Q: What does DFT-r2SCAN give for Sb substituting for P (4-fold site) in RbZn4P3 [R-3m] (1 in 12)?
A: The lattice constant a is 4.076 Å, the lattice constant c is 35.43 Å, the mean distance from the doped site to its 4 nearest neighbours is 2.555 Å and the change in volume per atom is 3.062 %.

Task: estimate the r²SCAN+D3(BJ) result for Hf3S4SeTe [Cm].
Answer: lattice constant a 19.23 Å, lattice constant b 3.704 Å and lattice constant c 6.222 Å